First-principles data

A Ga atom (neighbours O at 1.91, 1.91, 1.93 and 2.00 Å; nearest metal Ga at 2.92 Å; 1.89 Å from the defect) with the most spin in its sphere at an O vacancy (charge +1; the missing O was bonded to 3 Ga; nearest metals Ga at 1.7 Å, Ga at 1.9 Å, Ga at 2.4 Å, Ga at 3.3 Å and Ga at 3.6 Å) in non-crystalline Ga₂O₃ was studied in LAK on r2SCAN geometries (remark: not checked against measurements; a learned potential made the glass; the isotropic part lacks core polarization; this form is never the stable one in HSE06), where its isotropic ⁶⁹Ga hyperfine coupling equals 1100 MHz, its principal ⁶⁹Ga hyperfine value (smallest in size) equals 1062 MHz, its principal ⁶⁹Ga hyperfine value (middle in size) equals 1063 MHz and its principal ⁶⁹Ga hyperfine value (largest in size) equals 1177 MHz. A Ga atom (neighbours O at 1.91, 1.92, 2.04 and 2.08 Å; nearest metal In at 2.99 Å; 2.21 Å from the defect) with the most spin in its sphere at an O vacancy (charge +1; the missing O was bonded to 1 In and 2 Ga; nearest metals Ga at 2.2 Å, In at 2.3 Å, Ga at 2.9 Å, In at 2.9 Å and Zn at 3.6 Å) in non-crystalline InGaZnO₄ was studied in HSE06 on r2SCAN geometries (remark: not checked against measurements; a learned potential made the glass; this method's Ga and In couplings were 30 to 70% too small in two measured radicals; the isotropic part lacks core polarization; this form is never the stable one in HSE06), where its isotropic ⁶⁹Ga hyperfine coupling equals 1265 MHz, its principal ⁶⁹Ga hyperfine value (smallest in size) equals 1216 MHz, its principal ⁶⁹Ga hyperfine value (middle in size) equals 1219 MHz and its principal ⁶⁹Ga hyperfine value (largest in size) equals 1360 MHz.